Computed values

Q: What does r²SCAN give for a single Y impurity in OSG (SiCOH) with a CH3/Si ratio of 1 (charge +2, Fermi level at mid-gap, mean over cells' lowest sites) (remark: not checked against measurements; the glass is a bond-switching model)?
A: The solution energy (against bulk Y) is 1.24 eV and the solution energy (against a free Y atom) is -2.87 eV.

Q: What does HISS + one-dimensional multiphonon theory with HSE06 coupling give for Sb on Si's site next to interstitial Si in diamond cubic Si (Fd-3m) (net spin 1 μB at charge 0 and 0 μB at charge -1) (remark: it has rearranged away from the named sites; other routes probably dominate; such values missed their lab check badly, and real capture can be far faster)?
A: The direct multiphonon capture cross-section at 300 K (electron capture at charge 0) is 7.8e-22 cm².

Task: estimate the r2SCAN+rVV10 on rev-vdW-DF2 geometries result for an ordered monolayer of the thiol C11H24S (R-SH → RS* + ½ H2, R = undecyl) on bare Ta(110) (3.72 molecules per nm², 2 per cell) (remark: this kind of calculation missed its lab check; such changes were mostly too negative).
Answer: change in work function on coating -2.23 eV

Q: What does r²SCAN give for tetragonal ZrO2 in P42/nmc with Sr at 3.12% of the cation sites, compensating O vacancies at 1.56% and non-compensating O vacancies at 3.12% of the O sites (stress-free, one quasi-random Zr31SrO61 cell) (remark: the same calculation in r2SCAN+rVV10 missed its lab check; the tetragonal cell is distorted, and is tetragonal only on average; the atoms moved further after the cell was relaxed, which leaves some stress)?
A: The mean static permittivity (at fixed strain) is 39.1, the lowest principal static permittivity (at fixed strain) is 22.1, the middle principal static permittivity (at fixed strain) is 38.6 and the highest principal static permittivity (at fixed strain) is 56.5.

Task: estimate the LC-ωPBE-D3(BJ)/SMD//B3LYP-D4 result for the reaction CH3C(O)OOH + Si(OH)3(Si(SiH3)3) ⟶ CH3COOH + Si(OH)3(OSi(SiH3)3) (aqueous) (undissociated molecules at 1 mol/L in pure water, no explicit solvent) (remark: checked against only a few measurements).
Answer: Gibbs energy of reaction at 25 °C -500.4 kJ/mol

Q: What does r2SCAN ΔSCF give for an O atom (neighbours Ga at 1.83 Å (which has 4 O), Ga at 1.86 Å (4 O), Zn at 2.03 Å (4 O)) in amorphous Ga-Zn-O with Ga:Zn = 1:1 (defect-free, quenched sample 6) (remark: not checked against measurements; a learned potential made the glass)?
A: The core-level O 1s binding-energy shift (relative to its element's mean in the defect-free film) is -0.07 eV.

Task: estimate the RPBE//rev-vdW-DF2 result for the ligand-dissociation step Rh(acac)(CO)2* → Rh(acac)(CO)* + CO* over Rh(100) (acac: acetylacetonate) (remark: this method puts whole depositions too far uphill).
Answer: reaction energy (each species adsorbed separately) -0.21 eV

Q: What does r2SCAN on r2SCAN+rVV10 geometries give for the reaction B-O + H2S → B-SH + H-O of one molecule with one B-O bond in amorphous Si28B6P4O75 (BPSG, 3 B : 2 P : 14 Si) (at one 1.36 Å bond picked for a low product, with the attacked B bonded to 3 O, and the leaving O to 1 B and 1 Si at an angle of 149° to the bond) (remark: not checked against measurements; the glass is a bond-switching model)?
A: The energy of the molecule beside the bond before it reacts (relative to the free gas and the empty glass) is 0.00 eV.